{"compound": "4H-silicon carbide", "system": "Ti_Si-Oᵢ associate, 4H polytype, charge -1, spin 1/2, on the quasi-cubic site of Si, about Cs symmetry, nucleus: C with 4 Si at 1.86 to 1.90 Å, 4.68 Å from the atom with the most spin, mean of 2 alike", "method": "DD-PBE0 on HSE06 geometries", "remark": "this charge is never the stable one; sensitive to the k-mesh", "isotropic ¹³C hyperfine coupling constant [MHz]": 24.0, "dipolar ¹³C hyperfine coupling constant T (A∥ = a_iso + 2T) [MHz]": 0.86, "N↑ − N↓ in the atom's Voronoi cell [electrons]": 0.011}
{"compound": "cubic diamond (carbon)", "system": "Hf_C defect, charge +1, spin 1/2, about Cs symmetry, nucleus: C with 4 C at 1.51 to 1.60 Å and 1 Hf at 2.27 Å, 1.53 Å from the atom with the most spin, mean of 2 alike", "method": "PBEsol on HSE06 geometries", "isotropic ¹³C hyperfine coupling constant [MHz]": -4.13, "dipolar ¹³C hyperfine coupling constant T (A∥ = a_iso + 2T) [MHz]": 1.64, "N↑ − N↓ in the atom's Voronoi cell [electrons]": 0.007}